Computed values

According to DFT (r2SCAN), In2SiTe [No. 122] has a formation enthalpy of -0.2 eV per atom.
At the r2SCAN+U level, sodium gadolinium copper fluoride (NaGdCu2F8) [No. 97] shows a formation enthalpy of -2.9 eV per atom.
According to DFT (r2SCAN), the Zr-Cu-Bi compound Zr5CuBi3 [No. 193] has a formation enthalpy of -0.5 eV per atom.
At the DFT (r2SCAN) level, rubidium lanthanum niobium oxide (Rb2LaNb2O7) [No. 63] shows a formation enthalpy of -2.9 eV per atom.
At the DFT (r2SCAN) level, TaNbTc2 [Fm-3m] shows a formation enthalpy of -0.5 eV per atom.
According to DFT (r2SCAN), L12 TaRh3 [Pm-3m] has a formation enthalpy of -0.6 eV per atom.
At the DFT (r2SCAN) level, calcium manganese germanide (CaMn2Ge2) [No. 139] shows a formation enthalpy of -0.5 eV per atom.
According to r2SCAN+rVV10, Cd3TeSe2 [No. 9] has a formation enthalpy of -0.6 eV per atom.
According to DFT (r2SCAN), L10 TiGa has a formation enthalpy of -0.5 eV per atom.
According to DFT (r2SCAN), barium gadolinium antimonide (BaGdSb) [No. 129] has a formation enthalpy of -1.1 eV per atom.
According to hybrid DFT (HSE06), Hf15SiO32 [No. 1] has a formation enthalpy of -3.5 eV per atom.
At the DFT (r2SCAN) level, orthorhombic NiGe [No. 62] shows a formation enthalpy of -0.3 eV per atom.
According to DFT (r2SCAN), the Zr-Mn-Fe compound ZrMnFe [No. 38] has a formation enthalpy of -0.1 eV per atom.
At the hybrid DFT (HSE06) level, lithium iron aluminum oxide (Li4Fe3AlO8) [No. 166] shows a formation enthalpy of -2.1 eV per atom.
According to r2SCAN+U, barium manganese gallium fluoride (BaMnGaF7) [No. 15] has a formation enthalpy of -3.4 eV per atom.
According to r2SCAN+rVV10, Ba5Sb2O2 [No. 123] has a formation enthalpy of -2.0 eV per atom.